Crystal & Case & Functional & Remark & Result \\
\hline
N substituting for O near the a-Al$_{2}$O$_{3}$/a-InGaZn$_{4}$O$_{7}$ interface & 2.3 Å into the amorphous Al2O3 from interface 1, at a site bonded to 4 Al & HSE06 & one site in one model; a metastable level; includes a wider rearrangement of the stack; not converged with the cell's size; its depth differs with its charge; this method missed its lab check & (+3/+2) charge transition level above the VBM of amorphous InGaZn$_{4}$O$_{7}$ 2.28 eV; depth of the (+3/+2) defect level below the conduction band edge of amorphous InGaZn$_{4}$O$_{7}$ 0.19 eV; (+3/+2) charge transition level above the VBM of amorphous Al$_{2}$O$_{3}$ 2.26 eV; depth of the (+3/+2) defect level below the conduction band edge of amorphous Al$_{2}$O$_{3}$ 3.18 eV; (+2/+1) charge transition level above the VBM of amorphous InGaZn$_{4}$O$_{7}$ 1.55 eV; depth of the (+2/+1) defect level below the conduction band edge of amorphous InGaZn$_{4}$O$_{7}$ 0.92 eV \\
Sc substituting for Hf near the a-HfO$_{2}$/a-InGaZn$_{4}$O$_{7}$ interface & 0.7 Å into the amorphous HfO2 from interface 1, at a site bonded to 5 O & HISS & one site in one model; involves a charge at which the stack's own anions bond to each other; the same calculation in HSE06 missed its lab check & (+1/-1) charge transition level above the VBM of amorphous InGaZn$_{4}$O$_{7}$ 2.05 eV \\